We ran r²SCAN on ReO3-type aluminium fluoride and found that its conduction-band effective mass is 0.57 m_0.
We ran rev-vdW-DF2 on a nanosheet of WSSe [Cm] (2 layers) (remark: doubtful) and found that its conduction-band effective mass is 0.63 m_0.
We ran GGA-PBEsol on caesium oxide (Cs2O) [Fm-3m] and found that its conduction-band effective mass is 0.33 m_0.
We ran GGA-PBEsol on Y2ScGaAlN5 [Cm] and found that its conduction-band effective mass is 0.37 m_0.
We ran r²SCAN+rVV10 on Cs2K2Ag2SbBi [Pm] and found that its conduction-band effective mass is 0.22 m_0.
We ran rSCAN on InGaAlAs3 [Imm2] and found that its conduction-band effective mass is 0.07 m_0.
We ran PBE+D3 on Ga2Al3As4Sb [R3m] (remark: doubtful: the gap is so narrow that the bands may be inverted) and found that its conduction-band effective mass is 0.06 m_0.
We ran r²SCAN on rhombohedral cesium germanium triiodide and found that its conduction-band effective mass is 0.26 m_0.
When cubic K2AgSbCl6 is calculated with PBEsol+D3, the conduction-band effective mass is 0.35 m_0.
We ran DFT-LDA on a nanosheet of WMoS3Se [Pm] (3 layers) (remark: doubtful) and found that its conduction-band effective mass is 0.51 m_0.
We ran DFT-LDA on ScInAl2N4 [Pm] and found that its conduction-band effective mass is 0.28 m_0.
We ran GGA-PBE on Zn2GaAlIn2O8 [C2/m] and found that its conduction-band effective mass is 0.22 m_0.
We ran vdW-DF-C09 on SnGeS2Se2 [Pm] (remark: doubtful: the gap is so narrow that the bands may be inverted) and found that its conduction-band effective mass is 0.39 m_0.
When a sheet of W2S3Se [Cm] (3 layers) is calculated with r²SCAN+rVV10 (remark: doubtful), the conduction-band effective mass is 0.45 m_0.
We ran PW91 on AlGaS3 [R3c] and found that its conduction-band effective mass is 0.16 m_0.
We ran GGA-PBEsol on Mg3ZnS2O2 [Cmmm] and found that its conduction-band effective mass is 0.35 m_0.
When KLiTa2O6 [R3] is calculated with GGA-PBE, the conduction-band effective mass is 0.65 m_0.
When a nanosheet of antimony oxysulfide (Sb2OS2) [C2/m] (1 layer) is calculated with r²SCAN+D3(BJ), the conduction-band effective mass is 0.56 m_0.
When WMoSSe3 [Pmn21] is calculated with r²SCAN+D3(BJ) (remark: doubtful), the conduction-band effective mass is 0.56 m_0.
When a sheet of TiSn2S6 [C2/m] (2 layers) is calculated with PBE+D3(BJ), the conduction-band effective mass is 0.75 m_0.
We ran PBE+D3(BJ) on a nanosheet of Bi3Sb3Se8S and found that its conduction-band effective mass is 0.13 m_0.
When PZT 50/50 (Pb2ZrTiO6) [Imm2] is calculated with mBJ, the conduction-band effective mass is 1.17 m_0.
We ran PBE+D3(BJ) on a nanosheet of 3R-molybdenum diselenide (3 layers) and found that its conduction-band effective mass is 0.66 m_0.
We ran GGA-PBE on CdMnSeTe [R3m] (remark: not the ground state; doubtful) and found that its conduction-band effective mass is 0.74 m_0.
We ran PBE+D3(BJ) on In2Ga3P5 [Imm2] and found that its conduction-band effective mass is 0.07 m_0.
When ScTi2TaO8 [I-4] is calculated with GGA-PBE (remark: doubtful), the conduction-band effective mass is 1.30 m_0.
We ran DFT-LDA on Sn2GeSiO8 [Imm2] and found that its conduction-band effective mass is 0.25 m_0.
When Al2InGa3As2N4 [P1] is calculated with GGA-PBEsol, the conduction-band effective mass is 0.12 m_0.
When a nanosheet of Mo4Te3SSe4 is calculated with GGA-PBEsol, the conduction-band effective mass is 1.89 m_0.
When Y2ScInGa2N6 [Cm] is calculated with GGA-PBEsol, the conduction-band effective mass is 0.19 m_0.
When WMoO4 [Cm] is calculated with PBE+D3(BJ) (remark: doubtful), the conduction-band effective mass is 0.65 m_0.
When InGa3AlP5 [R3m] is calculated with GGA-PBEsol (remark: doubtful), the conduction-band effective mass is 0.12 m_0.